[r2SCAN meta-GGA] Cs3CaSn2Br9 [P-3m1, trigonal]: non-SOC r2SCAN band gap = 2.30 eV
[r2SCAN meta-GGA] C9H12O5 [P-1, triclinic]: non-SOC r2SCAN band gap = 4.88 eV
[r2SCAN meta-GGA] Sn(NH2)2F2 [C2/m, monoclinic]: non-SOC r2SCAN band gap = 3.80 eV
[r2SCAN meta-GGA] C9H14N4O4 [P21]: non-SOC r2SCAN band gap = 3.53 eV
[r2SCAN meta-GGA] Li6WN4 [P42/nmc]: non-SOC r2SCAN band gap = 3.57 eV
[r2SCAN meta-GGA] Tl(H2)(SH) [Pmc2_1, orthorhombic]: non-SOC r2SCAN band gap = 2.48 eV
[r2SCAN meta-GGA] RbAg3ZrS4 [P-43m, cubic]: non-SOC r2SCAN band gap = 1.69 eV
[r2SCAN meta-GGA] BaGeV2O8 [C2/m, monoclinic]: non-SOC r2SCAN band gap = 3.49 eV
[r2SCAN meta-GGA] AlVO4 (aluminum orthovanadate) [Pnc2, orthorhombic]: non-SOC r2SCAN band gap = 2.13 eV
[r2SCAN meta-GGA] CaBi2NiO6 [P2_1/c, monoclinic]: non-SOC r2SCAN band gap = 1.05 eV
[r2SCAN meta-GGA] NiSi64 [P-43m, cubic]: non-SOC r2SCAN band gap = 0.54 eV
[r2SCAN meta-GGA] Tl2ZrF6 [P4_2/mnm, tetragonal]: non-SOC r2SCAN band gap = 5.16 eV